When BiSc4N2S (space group P-6m2, No. 187) is calculated with r2SCAN, the states at the Fermi level is 0.53 per eV per atom.